DFT results

compound	space group	functional	average volume per atom [Å³/atom]
Rh3PtGa2	P-3m1	HSE06 hybrid DFT	13.9